{"compound": "Cs2PbW3O12", "space_group": "R32", "method": "r2SCAN meta-GGA", "heat of formation [eV/atom]": -2.17}
{"compound": "Ca2PtSi", "space_group": "Cmcm", "method": "r2SCAN meta-GGA", "heat of formation [eV/atom]": -0.84}